| crystal | symmetry | case | theory | calculated largest eigenvalue gap in the neighborhood of the Fermi level [eV] | calculated gap between the highest occupied and lowest unoccupied levels [eV] |
|---|---|---|---|---|---|
| Si₅GeSn₄ | C2 | substitutional lead on the silicon site (site 5 of 5), 1 in 15 | GW (G0W0@r²SCAN) | 0.480 | 0.480 |